We ran r²SCAN+rVV10 on a free-standing (001) film of 6 cation layers cut from polar orthorhombic (Pca21) HfO2 (polar axis c, in-plane lattice relaxed, with areas as cut, bare, faces named by its polarization as cut) (remark: not checked against measurements; the film left that phase as it relaxed, and what it became depends on the search) and found that its effective coordination number in cation layer 1 (counted from the polarization's positive face) is 4.9, its effective coordination number in cation layer 2 (counted from the polarization's positive face) is 6.2, its effective coordination number in cation layer 3 (counted from the polarization's positive face) is 6.4, its effective coordination number in cation layer 4 (counted from the polarization's positive face) is 6.4, its effective coordination number in cation layer 5 (counted from the polarization's positive face) is 6.2 and its effective coordination number in cation layer 6 (counted from the polarization's positive face) is 4.9. When an M-phase (P21/c) Hf0.5Zr0.5O2 (101) film with 3 layers of metal ions and vacuum on both sides (interleaved Hf and Zr atomic planes, adsorbate-free) is calculated with r²SCAN+rVV10 (remark: not checked against measurements; the film left that phase as it relaxed, and what it became depends on the search), the effective coordination number in cation layer 1 (counted from the face with the higher vacuum level) is 4.5, the effective coordination number in cation layer 2 (counted from the face with the higher vacuum level) is 5.0 and the effective coordination number in cation layer 3 (counted from the face with the higher vacuum level) is 4.6. When a slab model of the antipolar orthorhombic Pbca ZrO2 (011) surface (free-standing, 5 cation layers) (indices based on a 10.1 × 5.3 × 5.1 Å unit cell, bare surfaces) is calculated with r²SCAN+rVV10 (remark: not checked against measurements), the effective coordination number in cation layer 1 (counted from the surface, mean of both faces) is 4.9, the effective coordination number in cation layer 2 (counted from the surface, mean of both faces) is 6.2 and the effective coordination number in cation layer 3 (counted from the surface, mean of both faces) is 6.8.